Task: estimate the PBEsol result for Ca4AsSeSCl (I-4m2) (-0.5% uniaxial strain along [100]) (remark: doubtful).
Answer: mean electronic relative permittivity 6.193 and long-wavelength refractive index (mean over directions) 2.489

Task: estimate the LDA result for Cs2PtCl2Br2 (Pmm2, no. 25).
Answer: mean electronic relative permittivity 2.829 and long-wavelength refractive index (mean over directions) 1.682

Q: What does PBEsol give for Ca2H3Br (P-3m1, no. 164) (remark: doubtful: it relaxed to a cell whose proportions differ from the given one's by over 8%)?
A: The mean electronic relative permittivity is 5.178, the long-wavelength refractive index (mean over directions) is 2.276 and the birefringence (extraordinary less ordinary index) is -0.186.

Task: estimate the PBEsol result for Mg3Cd2HgSe6 (P3m1, no. 156) (remark: doubtful: two programs disagree under PBEsol).
Answer: mean electronic relative permittivity 7.258 and long-wavelength refractive index (mean over directions) 2.694

Q: What does PBEsol give for Mg2CdSe3 (Cc, no. 9)?
A: The mean electronic relative permittivity is 5.488 and the long-wavelength refractive index (mean over directions) is 2.343.

Q: What does PBEsol give for Li3ClIBr (Cc, no. 9)?
A: The mean electronic relative permittivity is 2.964 and the long-wavelength refractive index (mean over directions) is 1.722.

Task: estimate the r2SCAN result for CaGa2SiP4 (I-42m, no. 121) (remark: doubtful).
Answer: mean electronic relative permittivity 9.423 and long-wavelength refractive index (mean over directions) 3.070

Q: What does r²SCAN+D3(BJ)-ATM give for La3CuSnSe7 (P6_3, no. 173)?
A: The mean electronic relative permittivity is 7.953 and the long-wavelength refractive index (mean over directions) is 2.820.

Q: What does r2SCAN give for CsLaZnTe3 (Cmcm, no. 63)?
A: The mean electronic relative permittivity is 5.630 and the long-wavelength refractive index (mean over directions) is 2.373.

Q: What does r²SCAN+D3(BJ)-ATM give for ordered Mg0.5Cd0.25Zn0.25O (P-4m2, no. 115) (ε_[001] = +0.5%, uniaxial)?
A: The mean electronic relative permittivity is 3.693 and the long-wavelength refractive index (mean over directions) is 1.922.

Q: What does r2SCAN give for Zn6S2Te3Se (P1, no. 1)?
A: The mean electronic relative permittivity is 6.931 and the long-wavelength refractive index (mean over directions) is 2.633.

Task: estimate the EV93 result for YAl3N4 (I-42m).
Answer: mean electronic relative permittivity 5.403, long-wavelength refractive index (mean over directions) 2.324 and birefringence (extraordinary less ordinary index) 0.013

Q: What does AM05 give for LaHfSbO6 (P312)?
A: The mean electronic relative permittivity is 4.057, the long-wavelength refractive index (mean over directions) is 2.014 and the birefringence (extraordinary less ordinary index) is -0.131.

Q: What does r²SCAN+D3(BJ) give for zinc hexafluorostannate (R-3, no. 148) (+3% (0001) biaxial strain)?
A: The mean electronic relative permittivity is 2.206, the long-wavelength refractive index (mean over directions) is 1.485 and the birefringence (extraordinary less ordinary index) is 0.005.

Task: estimate the AM05 result for double perovskite strontium aluminum tantalate (Fm-3m, no. 225).
Answer: mean electronic relative permittivity 4.379, long-wavelength refractive index (mean over directions) 2.093 and birefringence (extraordinary less ordinary index) 0.000

Task: estimate the PBEsol+U result for lead hafnate (Ima2, no. 46).
Answer: mean electronic relative permittivity 5.709 and long-wavelength refractive index (mean over directions) 2.389

Task: estimate the r²SCAN+D3(BJ)-ATM result for MgGa2HfO6 (R3, no. 146) (ε_[11-20] = -1.2%, uniaxial).
Answer: mean electronic relative permittivity 3.929 and long-wavelength refractive index (mean over directions) 1.982

Task: estimate the AK13 result for ordered Cs0.5Li0.5I (Immm, no. 71).
Answer: mean electronic relative permittivity 2.592 and long-wavelength refractive index (mean over directions) 1.610

Task: estimate the PBEsol result for AgTl2TaO4 (Cm, no. 8).
Answer: mean electronic relative permittivity 5.484 and long-wavelength refractive index (mean over directions) 2.342

Task: estimate the r²SCAN+D3(BJ)-ATM result for Ba3P2Se8 (R-3m) (remark: doubtful).
Answer: mean electronic relative permittivity 6.402 and long-wavelength refractive index (mean over directions) 2.530

Task: estimate the r²SCAN+D3(BJ)-ATM result for MgSc2GeO6 (R3).
Answer: mean electronic relative permittivity 3.983, long-wavelength refractive index (mean over directions) 1.996 and birefringence (extraordinary less ordinary index) -0.051

Task: estimate the r2SCAN result for Li3Zr3PdPt2Ga3 (Imm2) (remark: doubtful).
Answer: mean electronic relative permittivity 17.29 and long-wavelength refractive index (mean over directions) 4.158

Q: What does r²SCAN+D3(BJ) give for Ba4SbTe2Br (I4/mmm, no. 139) (remark: doubtful)?
A: The mean electronic relative permittivity is 5.987 and the long-wavelength refractive index (mean over directions) is 2.447.

Task: estimate the PBEsol result for CaHP (Pnma, no. 62) (remark: doubtful).
Answer: mean electronic relative permittivity 8.348 and long-wavelength refractive index (mean over directions) 2.889